{"compound": "rock salt ZnO with Mg on 58.3% of the cation sites", "system": "stress-free, one quasi-random Mg28Zn20O48 cell", "method": "r2SCAN+rVV10", "effective coordination number of zinc": 6.0, "average bond length of Zn [Å]": 2.124, "effective coordination number of magnesium": 6.0, "average bond length of Mg [Å]": 2.101, "effective coordination number of oxygen": 6.0, "average bond length of O [Å]": 2.110}
{"compound": "polar Pca2₁ ZrO2 containing Zn on 9.38% of cation sites together with compensating O-site vacancies on 4.69% of O sites", "system": "fully relaxed, single Zr29Zn3O61 SQS", "method": "r2SCAN+rVV10", "effective coordination number of zinc": 4.9, "average bond length of Zn [Å]": 2.064, "effective coordination number of zirconium": 6.4, "average bond length of Zr [Å]": 2.133, "effective coordination number of oxygen": 3.4, "average bond length of O [Å]": 2.130}
{"compound": "tetragonal (P42/nmc) Hf0.5Zr0.5O2 with Zn on 3.12% of the cation sites and compensating vacancies on 1.56% of the O sites", "system": "clamped to the polar phase's (001) plane at -2% biaxial strain, in its own lowest orientation, one quasi-random Zr16Hf15ZnO63 cell", "method": "r2SCAN+rVV10", "effective coordination number of zinc": 3.6, "average bond length of Zn [Å]": 1.967, "effective coordination number of hafnium": 6.5, "average bond length of Hf [Å]": 2.125, "effective coordination number of zirconium": 6.6, "average bond length of Zr [Å]": 2.144}
{"compound": "polar Pca2₁ phase of ZrO2 with 3.12 cat.% Zn and 3.12 cat.% Mo", "system": "fully relaxed, single Zr30ZnMoO64 SQS", "method": "r2SCAN+rVV10", "effective coordination number of zinc": 5.4, "average bond length of Zn [Å]": 2.128, "effective coordination number of zirconium": 6.7, "average bond length of Zr [Å]": 2.142, "effective coordination number of molybdenum": 5.9, "average bond length of Mo [Å]": 1.954}
{"compound": "hafnium-doped wurtzite Zn0.67Mg0.33O (4.17% of the cation sites) with 4.17% compensating cation vacancies", "system": "fully relaxed, single Zn28Mg16Hf2O48 SQS", "method": "r2SCAN+rVV10", "effective coordination number of zinc": 4.0, "average bond length of Zn [Å]": 1.970, "effective coordination number of magnesium": 4.0, "average bond length of Mg [Å]": 1.972, "effective coordination number of hafnium": 4.7, "average bond length of Hf [Å]": 2.023}
{"compound": "wurtzite ZnO co-doped with Li (4.17% of cation sites) and Ga (4.17% of cation sites)", "system": "fully relaxed, single Zn44Li2Ga2O48 SQS", "method": "r2SCAN+rVV10", "effective coordination number of zinc": 4.0, "average bond length of Zn [Å]": 1.965, "effective coordination number of lithium": 4.0, "average bond length of Li [Å]": 1.961, "effective coordination number of gallium": 4.0, "average bond length of Ga [Å]": 1.863}
{"compound": "(Zn, W) co-doped anatase TiO2 (1 Zn_Ti + 1 W_Ti in 8 f.u.)", "system": "energetically most favorable arrangement found, stress-free cell (P-42m)", "method": "r2SCAN+rVV10", "remark": "not checked against measurements", "Zn effective coordination number": 5.9, "maximum displacement of zinc atoms from their ideal sites [Å]": 0.00, "average W bond length [Å]": 1.906, "shortest nearest-neighbour bond length at W sites [Å]": 1.875, "W effective coordination number": 5.8, "maximum displacement of tungsten atoms from their ideal sites [Å]": 0.00}
{"compound": "8-formula-unit anatase TiO2 cell containing 1 Zn_Ti and 1 oxygen vacancy (V_O)", "system": "lowest-energy configuration in the search, zero-stress geometry, symmetry Cm", "method": "r2SCAN+rVV10", "remark": "not checked against measurements", "Zn effective coordination number": 4.4, "maximum displacement of zinc atoms from their ideal sites [Å]": 0.41, "maximum displacement of oxygen atoms from their ideal sites [Å]": 1.08}